Simulation summary

compound	symmetry	functional	cell volume per atom [A^3/atom]
orthorhombic Cr$_3$Pd	Cmmm	DFT-r2SCAN	14